First-principles data

MoAlOF<sub>2</sub> [P4/mmm] (constrained to the MoInOF<sub>2</sub> lattice) was studied in vdW-DF-cx (remark: doubtful), where its net magnetic moment μ equals 0.00 μB per atom.
CrAg<sub>5</sub> [Cmmm] (up-up-down magnetic order) was studied in MS-B86bl, where its density of states within about 0.4 eV of the Fermi energy equals 0.306 states/eV per atom, its spin polarisation in the vicinity of the Fermi level equals 3.73 %, its largest atomic spin magnetic moment equals 3.958 μB and its energy relative to the ferromagnetically initialized state equals -7.327 meV per Cr atom.
Within r2SCAN+rVV10, Pd4NiAuIn6 [I4/mmm] is found to have a density of states within about 0.4 eV of the Fermi energy of 0.288 states/eV per atom.
PbZn<sub>6</sub>S<sub>7</sub> [R3m] was studied in HSE06, where its theoretical minimum direct band gap equals 1.755 eV.
Within r²SCAN, FeB-type ZrGe is found to have a density of states within about 0.2 eV of the Fermi energy of 0.227 states/eV per atom.
Within r²SCAN, V9Nb2 [C2/m] is found to have a shortest Nb nearest-neighbour distance of 2.653 Å and a longest Nb bond length in the first coordination shell of 2.685 Å.
Within r²SCAN, NiZn<sub>7</sub> [Fm-3m] ((111) biaxial strain, ε = -1.2%) is found to have an a-axis length of 7.477 Å, a mass density of 8.208 g/cc, a mean nearest-neighbour distance of 2.625 Å, a shortest Ni nearest-neighbour distance of 2.625 Å, a longest Ni bond length in the first coordination shell of 2.662 Å and an out-of-plane strain ε<sub>⊥</sub> for the (111) orientation of 0.879 %.
Within MVS, Pt5O8 [F-43m] (remark: doubtful: the gap is so narrow that the bands may be inverted) is found to have a harmonic average of the effective mass of holes over crystal directions of 2.736 m_e.
Within PBEsol, Zr2NbWN4 [C2/m] is found to have an atomic volume of 10.9 A^3/atom.
Within PBEsol, UCo6Ge6 [P6/mmm] (+2.4% uniaxial strain along [11-20]) is found to have an average lateral strain of -0.535 %.
BaVSSe2 [Amm2] (spins ferromagnetic) was studied in PBEsol, where its net magnetic moment μ equals 0.16 μB per atom.
Within PBEsol, La<sub>6</sub>AgAuO<sub>12</sub> [C2/m] is found to have an atomic volume of 15.1 A^3/atom.
ordered Mg<sub>0.625</sub>Cd<sub>0.375</sub> [Cmmm] was studied in MACE-MPA-0 (machine-learned potential), where its formation energy equals -0.08 eV atom⁻¹.
Within MACE-MPA-0+D3(BJ) (machine-learned potential), BiSbOS2 [P4/nmm] is found to have a formation energy of -0.82 eV atom⁻¹.
Within vdW-DF2, Hg<sub>2</sub>Sn<sub>2</sub>AsSb<sub>3</sub> [C2] is found to have a density of states within about 0.2 eV of the Fermi energy of 0.165 states/eV per atom.
Ru4LiGaGe2 [P4/mmm] was studied in vdW-DF3-opt2, where its atomic volume equals 13.2 A^3/atom.
Within AM05, MoFeIr2 [Pmmm] (remark: not the ground state) is found to have a formation energy of -0.20 eV atom⁻¹.
AlB4N5 [I-4] (-1.5% uniaxial strain along [001]) was studied in PET-MAD-S 1.6 (machine-learned potential), where its total energy per atom referenced to zero strain equals 2.409 meV per atom and its stress along the uniaxial loading direction (positive for tension) equals -7.800 GPa.
Ni<sub>2</sub>AuIn<sub>4</sub> [R-3m] was studied in SevenNet-0 (machine-learned potential), where its formation energy equals -0.16 eV atom⁻¹.
YAlGeO<sub>5</sub> [Pbam] ((010) biaxial strain, ε = +1.5%) was studied in PET-OMat-S (machine-learned potential), where its total energy per atom referenced to zero strain equals 4.639 meV per atom and its mean in-plane stress σ<sub>∥</sub> (positive = tensile) equals 4.403 GPa.
Within PBEsol, Mg<sub>3</sub>Pd<sub>4</sub>Ga<sub>2</sub> [P-3m1] is found to have an atomic volume of 15.2 A^3/atom.
Within DD-r2SCANH, Cu2ZnSiS4 [Pmn21] (-0.75% uniaxial strain along [001]) is found to have a strong-absorption onset (α = 10 μm⁻¹) of 4.077 eV, a reflectivity R(λ = 589 nm) of 19.48 %, a n(589 nm) of 2.580, an extinction coefficient κ (λ = 589 nm) of 0.000, a n(193 nm) of 2.752 and an extinction coefficient κ (λ = 193 nm) of 1.182.
PdCoNi<sub>2</sub>B<sub>4</sub> [Pm] was studied in PET-OMat-S (machine-learned potential), where its minimum optical phonon frequency ω<sub>min</sub> at the Γ point (imaginary modes negative) equals 147.1 cm⁻¹.
Within HSE06, Ca<sub>3</sub>MgS<sub>4</sub> [Cmmm] is found to have a theoretical energy gap of 3.58 eV.